InGaAl2N4 [Pmm2, orthorhombic] was studied in PBEsol, where its lattice constant a equals 3.214 Å, its lattice constant b equals 6.469 Å, its lattice constant c equals 4.541 Å, its density equals 5.180 g/cm³ and its mean distance to the nearest neighbour equals 1.938 Å.

Within r²SCAN, Cd2ZnSeTe2 [Imm2, orthorhombic] is found to have a lattice constant a of 4.410 Å, a lattice constant b of 4.444 Å, a lattice constant c of 18.83 Å, a density of 5.619 g/cm³, a mean distance to the nearest neighbour of 2.671 Å and a shortest distance from Se to its first shell of neighbours of 2.538 Å.

Within PBE, SnGeO4 [Cmmm, orthorhombic] ([100] axis strained uniaxially by -0.8%) is found to have a lattice constant a of 6.475 Å, a lattice constant b of 6.638 Å, a lattice constant c of 3.098 Å, a density of 6.368 g/cm³, a mean distance to the nearest neighbour of 1.945 Å and a shortest distance from Sn to its first shell of neighbours of 2.051 Å.

SrMnSbF [P4/nmm, tetragonal] was studied in PBEsol, where its lattice constant a equals 4.209 Å, its lattice constant c equals 9.366 Å, its density equals 5.671 g/cm³, its mean distance to the nearest neighbour equals 2.572 Å, its shortest distance from Mn to its first shell of neighbours equals 2.655 Å and its longest distance from Mn to its first shell of neighbours equals 2.976 Å.

Ir3Co [Cmmm, orthorhombic] (biaxially strained by +0.75% in the (001) plane) was studied in PBEsol, where its lattice constant a equals 5.347 Å, its lattice constant b equals 7.544 Å, its lattice constant c equals 2.666 Å, its density equals 19.62 g/cm³, its mean distance to the nearest neighbour equals 2.666 Å and its shortest distance from Co to its first shell of neighbours equals 2.666 Å.

PbSnSeTe [P4/mmm, tetragonal] (P = 2 GPa) was studied in LDA, where its lattice constant a equals 4.304 Å, its lattice constant c equals 6.058 Å, its density equals 7.880 g/cm³, its mean distance to the nearest neighbour equals 3.029 Å, its shortest distance from Te to its first shell of neighbours equals 3.029 Å and its longest distance from Te to its first shell of neighbours equals 3.043 Å.

Within PBEsol, LiCaCrF6 [P-31c, trigonal] (spin-polarized, FM) is found to have a lattice constant a of 5.084 Å, a lattice constant c of 9.764 Å, a density of 3.236 g/cm³ and a mean distance to the nearest neighbour of 1.960 Å. Experiment gives LiCaCrF6 (LiCaAlF6 type, P-31c) a = 5.095, c = 9.72 Å.

Within PBE+U, BaSrMnO4 [Pna2_1, orthorhombic] is found to have a lattice constant a of 7.388 Å, a lattice constant b of 10.77 Å and a lattice constant c of 5.954 Å.

Within PBE, layered perovskite potassium tetrafluoronickelate is found to have a lattice constant a of 4.063 Å, a lattice constant c of 13.20 Å, a density of 3.245 g/cm³ and a mean distance to the nearest neighbour of 2.208 Å. When K2NiF4 (I4/mmm) is measured, a = 4.006, c = 13.076 Å (K2NiF4 type, 298 K).

ScCuCr3O8 [P6_3mc, hexagonal] was studied in PBE+U, where its lattice constant a equals 5.906 Å and its lattice constant c equals 9.546 Å.

Within PBE+D3(BJ), ZrMoS4 [P-6m2, hexagonal] ([0001] axis strained uniaxially by -0.8%) is found to have a lattice constant a of 3.337 Å, a lattice constant c of 11.92 Å, a density of 4.554 g/cm³, a mean distance to the nearest neighbour of 2.483 Å, a shortest distance from Zr to its first shell of neighbours of 2.523 Å and a longest distance from Zr to its first shell of neighbours of 2.523 Å.

SnSi2O6 [C2, monoclinic] ([100] axis strained uniaxially by +1%) was studied in PBE, where its lattice constant a equals 9.456 Å, its lattice constant b equals 4.957 Å, its lattice constant c equals 5.746 Å, its density equals 3.340 g/cm³, its mean distance to the nearest neighbour equals 1.669 Å and its shortest distance from Si to its first shell of neighbours equals 1.630 Å.